First-principles data

Compound	System	Functional	Remark	Ground-state q_Bader(C) [e]	Final-state partial charge on C from Bader analysis, including the charge of the core hole [e]	Adsorbate Bader electron gain in the core-hole state (overstates charge transfer)	max–min spread in initial-state C 1s chemical shifts among like atoms [eV]
low-cristobalite SiO2 (101) facet terminated by single silanols at 4.9/nm²	C atom (in C5H13OSi; bonded to 3 H and C; one of 2 alike) of the adsorbed product of the step O-SiMe2(NMe2)* + iPrOH → O-SiMe2(OiPr)* + HNMe2 (earlier: SiMe2(NMe2)2 binds at O-H and loses NMe2 as HNMe2), coverage 0.61 per nm²	r²SCAN on r²SCAN+rVV10 geometries	the product may have lower forms	0.09	-1.08	0.06	0.28